At the r2SCAN level, Sc2ZrIr3 [Cmmm] shows a ρλ along the worst axis of 31.6 ×10⁻¹⁶ Ω m².

According to r²SCAN+U, Ba2LaFe2O7 [I4/mmm, #139] (remark: metallic, and in good metals electrons carry most of the heat) has a ratio of bulk to shear moduli (K/G) of 2.04, a longitudinal wave speed cL of 5.82 km s⁻¹, a transverse elastic wave velocity vt of 3.17 km s⁻¹, a vm of 3.54 km s⁻¹, a θD of 440 K and a κL,min of 1.2 W m⁻¹ K⁻¹.

According to r2SCAN, Nd6TcO12 [R-3, #148] has an electron density-of-states effective mass of 6.9 m₀, a Nc at room temperature of 4.5e+20 per cm³, a spacing of the two lowest conduction bands in the spin channel of the CBM of 0.00 eV, a separation between Ec↑ and Ec↓ of 0.40 eV, a hole effective mass mh* of 10 m₀ and a hole density-of-states effective mass of 12 m₀.

According to r²SCAN+U, RaCrF4 [I4/mcm, #140] has an energy above the convex hull of 68 meV atom⁻¹, a ρ of 5.42 g/cc and a ΔEf with SOC of -3.401 eV atom⁻¹.

According to r²SCAN+rVV10 shifted to the HSE06 gap, C12H11CdCl2N5O3 [P-1, #2] has a static index of refraction (electronic only) of 1.87, an optical dielectric constant of 3.51, a n(589 nm) of 1.97, a Δn(λ → ∞) of 0.549, a birefringence at a wavelength of 589 nm of 0.703 and an Abbe number Vd of 10.

At the r2SCAN level, Cu2Mg3(PO4)3 [C2/c, #15] shows a hole effective mass along [001] of 1.1 m₀.

According to r2SCAN, AgAuSe4 [P2/c, #13] has a modulus of rigidity of 17.9 GPa, a Young's modulus E of 46.3 GPa, a Poisson's ratio of 0.29, a ρ of 7.17 g/cc, a bulk modulus of 34.4 GPa and an AU of 1.2.

At the r2SCAN level, IrCuGa2 [Cmme, #67] shows a DOS at the Fermi level (SOC included) of 0.10 per eV per atom.

At the r2SCAN level, NaIF6 [R-3, #148] shows an average Bader charge of Na of 0.92 e, an average Bader charge of I of 3.13 e and an average Bader charge of F of -0.68 e.

At the r2SCAN level, Ba2PrRuO6 [Fm-3m] shows an average ruthenium spin moment with its induced spin polarisation included of 2.9 μB.

According to r2SCAN, Ba2IrO3 [Immm] has an Im ε_inter at ħω = 3 eV of 2.9 and an Im ε_inter at ħω = 5 eV of 2.6.

According to r2SCAN, Rh2PdSb [I4/mmm] has a reflectance at 450 nm of 57 %, a reflectance at 550 nm of 58 %, a reflectance at 633 nm of 62 % and a reflectance at 650 nm of 62 %.